Simulation summary

Formula & Symmetry & Case & Functional & Remark & Result \\
\hline
Cu2GaAlS4 & I-4, no. 82 & electrons & HSE06 + spin-orbit coupling & - & Seebeck coefficient at 300 K and a carrier concentration of 1e+18 cm⁻³ -307 μV K⁻¹; Seebeck coefficient at 300 K and a carrier concentration of 1e+19 cm⁻³ -131 μV K⁻¹; Seebeck coefficient at 300 K and a carrier concentration of 1e+20 cm⁻³ -35 μV K⁻¹ \\
Gd3AlC & Pm-3m & - & DFT (r2SCAN) & - & absolute Raman efficiency of the dominant peak 0 ×10⁻⁹ per cm per sr; summed Raman efficiency ΣS_i (all peaks) 0 ×10⁻⁹ per cm per sr \\
Ba2AuN & R-3m, no. 166 & holes & HSE06 + spin-orbit coupling & - & (S²σ/τ)_max at T = 300 K 39 ×10¹⁰ W/(m K² s); (S²σ/τ)_max at T = 600 K 72 ×10¹⁰ W/(m K² s); (S²σ/τ)_max at T = 900 K 86 ×10¹⁰ W/(m K² s) \\
PtSnO4 & I41md & - & DFT (r2SCAN) & signs depend on the cell's orientation & ionic Pockels tensor component r33^ion 0.33 pm/V; ionic Pockels tensor component r51^ion -0.62 pm/V; ionic Pockels tensor component r13^ion 0.90 pm/V \\